First-principles data

barium hydride chloride [P4/nmm, tetragonal], holes; r²SCAN with spin–orbit coupling; Seebeck coefficient at 600 K and a carrier concentration of 1e+18 cm⁻³: 750 μV/K; Seebeck coefficient at 600 K and a carrier concentration of 1e+19 cm⁻³: 552 μV/K; Seebeck coefficient at 600 K and a carrier concentration of 1e+20 cm⁻³: 354 μV/K; Seebeck coefficient at 600 K and a carrier concentration of 1e+21 cm⁻³: 166 μV/K
TlPrTe2 [R-3m]; r²SCAN with spin–orbit coupling (remark: The undoped crystal's own electrons and holes change the coefficient by 10 μV/K or more up to 10¹⁸ per cm³ at 900 K, and the second set's often at heavier doping and lower temperature too. Those values hang on the gap, and on giving electrons and holes the same relaxation time. r2SCAN usually makes a gap too narrow. In the DFT code and without spin-orbit coupling, HSE06 gives these bands a gap of 0.95 eV); ratio of electrical conductivity to relaxation time at 600 K without doping: 0.011 ×10¹⁸ per Ω m s; ratio of electrical conductivity to relaxation time at 900 K without doping: 0.16 ×10¹⁸ per Ω m s
Ag2HgI4 [I-4], holes; r²SCAN with spin–orbit coupling; Seebeck coefficient at 300 K and a carrier concentration of 1e+18 cm⁻³: 509 μV/K; Seebeck coefficient at 300 K and a carrier concentration of 1e+19 cm⁻³: 317 μV/K; Seebeck coefficient at 300 K and a carrier concentration of 1e+20 cm⁻³: 151 μV/K; Seebeck coefficient at 300 K and a carrier concentration of 1e+21 cm⁻³: 45 μV/K
Sr<sub>2</sub>MgHfS<sub>5</sub> [Cmc2<sub>1</sub>, orthorhombic]; r2SCAN; frequency ω of the strongest infrared-active mode: 212 cm^-1; highest infrared intensity among the vibrational modes: 1260 km/mol; infrared intensity sum: 4281 km/mol; max. polar LO freq.: 436 cm^-1
KNa<sub>3</sub>WO<sub>5</sub> [C2/m, monoclinic], electrons; r²SCAN with spin–orbit coupling (remark: The electrons are so heavy that they may hop rather than move in bands, which the calculation assumes); Seebeck coefficient at 300 K and a carrier concentration of 1e+18 cm⁻³: -756 μV/K; Seebeck coefficient at 300 K and a carrier concentration of 1e+19 cm⁻³: -558 μV/K; Seebeck coefficient at 300 K and a carrier concentration of 1e+20 cm⁻³: -360 μV/K; Seebeck coefficient at 300 K and a carrier concentration of 1e+21 cm⁻³: -160 μV/K
β-zinc tetraborate, electrons; r²SCAN with spin–orbit coupling; (PF/τ)_max (900 K, abs(S) ≥ 100 μV/K): 18 ×10¹⁰ W/(m K² s)
Ca(NH2)2 [P21/c]; r2SCAN; max. polar LO freq.: 3485 cm^-1
Ba<sub>7</sub>Nb<sub>3</sub>O<sub>15</sub> [P1, triclinic]; r²SCAN and HSE06 (remark: signs depend on the cell's orientation); piezoelectric stress coefficient e<sub>11</sub>: 0.15 C/m2; piezoelectric stress coefficient e<sub>12</sub>: -0.04 C/m2; piezoelectric stress coefficient e<sub>13</sub>: 0.02 C/m2; piezoelectric stress coefficient e<sub>14</sub>: 0.02 C/m2; piezoelectric stress coefficient e<sub>15</sub>: 0.03 C/m2; piezoelectric stress coefficient e<sub>16</sub>: -0.01 C/m2